MnHf₃N₃ (space group P4/mmm, tetragonal) by r²SCAN -> volume 11.9 Å³ per atom
CsBiF₄ (space group P6₃/mmc, hexagonal) by HSE06 -> volume 20.1 Å³ per atom
Rb₃MoBr₆ (space group P6₃22, hexagonal) by r²SCAN+rVV10 -> volume 43.3 Å³ per atom
NbVO₄ (space group Pnc2, orthorhombic) by r²SCAN+rVV10 -> volume 10.8 Å³ per atom